First-principles data

## rutile GeO₂, Ni-on-Ge substitution, charge -2, spin 1, about D2h symmetry, nucleus: Ge with 6 O at 1.81 to 1.93 Å, 2.84 Å from the atom with the most spin, mean of 2 alike
PBEsol on HSE06 geometries results
quadrupole coupling eQVzz/h of ⁷³Ge: -27.2 MHz
net spin on the atom (in its Voronoi cell): 0.000 electrons